Computed values

Q: What does HSE06+D3(BJ)//r2SCAN+rVV10 give for a single Rh adatom on Si(111), with one Cl on each top Si atom (remark: the same calculation in r2SCAN+rVV10 missed its lab check on metal adatoms; the adatom is metastable, as it's lower once it enters or rearranges the surface; it lies within the top layers, so is no ordinary adatom; may depend on the cell and k-mesh)?
A: The energy change on adsorbing an isolated atom on the surface (negative if bound) is -4.257 eV.